r²SCAN run on K2Tl2CdF6 (C2/m) finished: field gradient Vzz (K) = -1.74 ×10²¹ V/m², field gradient's asymmetry (K) = 0.86, quadrupole coupling size (K) = 2.54 MHz, highest NQR line (K) = 1.42 MHz, field gradient Vzz (Tl) = -6.81 ×10²¹ V/m², field gradient's asymmetry (Tl) = 0.75
r²SCAN run on Mg2Ni3Ga2 (R-3m) finished: volume = 14.1 Å³ per atom
HSE06 run on C4H7N5O (P-1) finished: calculated band gap = 3.85 eV
r²SCAN run on Au2CuAl (Cm) finished: reflectance (450 nm) = 54 %, reflectance (550 nm) = 64 %, reflectance (633 nm) = 71 %, reflectance (650 nm) = 72 %
r2SCAN+rVV10 run on FrAgThTe3 (Cmcm) finished: mean Bader basin volume (Fr) = 43.3 Å³, mean Bader basin volume (Ag) = 23.2 Å³, mean Bader basin volume (Th) = 23.6 Å³, mean Bader basin volume (Te) = 45.4 Å³
r²SCAN run on Cu3S2 (P-42_1m) (remark: metallic, and in good metals electrons carry most of the heat) finished: bulk over shear modulus = 3.27, longitudinal sound speed = 5.07 km/s, transverse sound speed = 2.36 km/s, mean sound speed = 2.66 km/s, Debye temperature = 319 K, minimum lattice thermal conductivity = 0.88 W/(m K)
r²SCAN run on Sc2PtSi3 (Fmmm) finished: resistivity times mean free path along worst axis = 25.6 ×10⁻¹⁶ Ω m²
r²SCAN run on Pd6CuSb2 (C2/m) finished: colour CIELAB (L*) = 77, colour CIELAB (a*) = 2, colour CIELAB (b*) = 5, colour CIELAB (C*) = 5